At the r2SCAN+rVV10 level, Hf(NEtMe)4 adsorbed on fluorinated monoclinic HfO2(-111), with 18.3 F per nm² (coverage 0.76 per nm², intact) (remark: not checked against measurements; the surface is metastable, as it has a lower form; a bond of the surface opens) shows an adsorption energy (negative if bound) of -1.62 eV.
At the RPBE//rev-vdW-DF2 level, NH3 adsorbed on Mo(110) already carrying 10.7 F adatoms per square nanometre (1.12 nm² cell) (remark: the same calculation in rev-vdW-DF2 missed its lab check on clean surfaces; the layer has a lower arrangement that the search missed) shows an adsorption energy E_ads (negative = bound) of -0.74 eV and a ΔE_ads relative to the clean surface (positive = weaker adsorption) of -0.07 eV.
At the rev-vdW-DF2 level, HCl adsorbed on Si-terminated CoSi2(111) precovered with 2.0 Co(Cp) per nm² (1.49 nm² cell) (remark: this method missed its lab check on clean surfaces) shows an adsorption energy E_ads (negative = bound) of -0.61 eV.
At the r2SCAN+rVV10 level, acetone adsorbed on amorphous SiO2 with 4.1 Si-CH3 per nm² (coverage 0.69 per nm², intact) (remark: not checked against measurements; one small patch, and a learned potential made the glass; at best metastable, as a reacted form is lower in r2SCAN+rVV10) shows an adsorption energy (negative if bound) of -0.51 eV.
At the RPBE-D3//r2SCAN+rVV10 level, thiophene adsorbed on hydroxylated anatase TiO2(001), with 4.7 terminal OH per nm² (coverage 0.78 per nm², intact) (remark: not checked against measurements; the real surface's reconstruction is left out) shows an adsorption energy (negative if bound) of -0.58 eV.
According to vdW-DF2, adsorbed RuO4 on bare Ir(111) (coverage 0.98 per nm², intact) (remark: the same calculation in r2SCAN+rVV10 missed its lab check; at best metastable, as a reacted form is lower in r2SCAN+rVV10) has an adsorption energy (negative if bound) of -2.30 eV.
At the r2SCAN+rVV10 level, NH2 on hydroxyl-covered β-Ga2O3(010), terminal OH density 5.8 nm⁻², bridging OH density 5.8 nm⁻² (coverage 0.73 per nm², intact) (remark: not checked against measurements) shows an adsorption energy (negative if bound) of -0.93 eV.
According to RPBE-D3//r2SCAN+rVV10, the O2/In0.5Ga0.5As(110) adsorption system with a bare substrate (coverage 0.69 per nm², intact) (remark: the same calculation in r2SCAN+rVV10 missed its lab check; the alloy is an ordered stand-in; a bond of the surface opens) has an adsorption energy (negative if bound) of -0.82 eV.
At the ωB97M-V//r2SCAN+rVV10 level, Hf(NEtMe)4 adsorbed on bare Si(100), with buckled dimers (p(2×2)) (coverage 0.42 per nm², intact) (remark: the same calculation in r2SCAN+rVV10 missed its lab check) shows an adsorption energy (negative if bound) of -4.58 eV.
According to ωB97M-V//r2SCAN+rVV10, WF6/fluorinated w-ZnO(10-10) (11.9 F nm⁻²) (coverage 0.75 per nm², intact) (remark: not checked against measurements; the surface is metastable, as it has a lower form; at best metastable, as a reacted form is lower in r2SCAN+rVV10; a bond of the surface opens) has an adsorption energy (negative if bound) of -0.83 eV.
At the vdW-DF2 level, TiI4 adsorbed on Ru(0001), with a full layer of H in fcc hollows (coverage 0.99 per nm², intact) (remark: not checked against measurements) shows an adsorption energy (negative if bound) of -0.57 eV.
According to HSE06-D3//r2SCAN+rVV10, acetic acid adsorbed on bare rutile SnO2(110) (coverage 0.78 per nm², intact) (remark: depends on the slab's thickness; at best metastable, as a reacted form is lower in r2SCAN+rVV10) has an adsorption energy (negative if bound) of -1.48 eV.
At the optB88-vdW//rev-vdW-DF2 level, surface-bound CH3CCH on silicon-terminated tetragonal MoSi2(112) (remark: the same calculation in rev-vdW-DF2 missed its lab check) shows an adsorption energy E_ads (negative = bound) of -2.12 eV and a reaction energy of formation from gaseous CH4 and gaseous H2 of 2.65 eV.
At the rev-vdW-DF2//r2SCAN+rVV10 level, MeNH2 adsorbed on fluorinated α-Al2O3(0001), with 15.3 bridging F per nm² (coverage 0.73 per nm², intact) (remark: not checked against measurements) shows an adsorption energy (negative if bound) of -0.23 eV.
At the ωB97M-V//r2SCAN+rVV10 level, NH on a suspended single layer of MoS2 (coverage 0.72 per nm², intact) (remark: not checked against measurements) shows an adsorption energy (negative if bound) of -1.56 eV.
At the RPA@PBEsol//r2SCAN+rVV10 level, HCl on clean β-Si3N4(0001) (coverage 0.67 per nm², intact) (remark: not checked against measurements; the surface is metastable, as it has a lower form; at best metastable, as a reacted form is lower in r2SCAN+rVV10) shows an adsorption energy (negative if bound) of -0.57 eV.
At the RPBE-D3//r2SCAN+rVV10 level, TiCl4 adsorbate on Ge(111) with a complete Ge–Cl termination layer (coverage 0.80 per nm², intact) (remark: not checked against measurements) shows an adsorption energy (negative if bound) of -0.29 eV.
At the optB88-vdW//rev-vdW-DF2 level, AlH3(N(CH3)3) on the Al/Co termination of CoAl(110) (remark: the same calculation in rev-vdW-DF2 missed its lab check) shows an adsorption energy E_ads (negative = bound) of -3.29 eV and a reaction energy to form it from solid aluminum and gaseous CH4, NH3 and H2 of -0.90 eV.
According to RPBE-D3//r2SCAN+rVV10, NH3 on amorphous Si2N2O with 1.7 NH2/nm², 3.4 OH/nm² and 3.4 NH/nm² (coverage 0.85 per nm², intact) (remark: not checked against measurements; one small patch, and a learned potential made the glass; the surface is metastable, as it has a lower form) has an adsorption energy (negative if bound) of -0.67 eV.
At the r2SCAN+rVV10 level, HNMe2 adsorbed on bare monoclinic ZrO2(-111) (coverage 0.75 per nm², intact) shows an adsorption energy (negative if bound) of -1.57 eV.
According to r2SCAN+rVV10//rev-vdW-DF2, H2 on CH3-covered, Al-terminated θ-CuAl2(001) (CH3 coverage 8.2 nm⁻²) (1.46 nm² cell) (remark: the same calculation in rev-vdW-DF2 missed its lab check on clean surfaces) has an adsorption energy E_ads (negative = bound) of -0.05 eV and a ΔE_ads relative to the clean surface (positive = weaker adsorption) of 0.00 eV.
At the RPA+rSE@PBEsol//r2SCAN+rVV10 level, SiH4 adsorbed on diamond(111), with one H on each top C atom (coverage 1.14 per nm², intact) (remark: not checked against measurements) shows an adsorption energy (negative if bound) of -0.15 eV.
According to HSE06-D3//r2SCAN+rVV10, TaCl5 adsorbed on Si0.5Ge0.5(100) terminated by OH at every dimer Si and H at every dimer Ge, on alternating sides of the row (coverage 0.82 per nm², intact) (remark: not checked against measurements; one random arrangement of the alloy) has an adsorption energy (negative if bound) of -1.53 eV.
According to ωB97M-V//r2SCAN+rVV10, atomic O adsorbed on fluorinated bixbyite In2O3(111), with 10.1 F per nm² (coverage 0.56 per nm²) (remark: not checked against measurements; one of several forms of this termination; a bond of the surface opens) has an adsorption energy (negative if bound) of -1.64 eV and an adsorption energy using one-half the total energy of free O2 as the zero of 1.03 eV.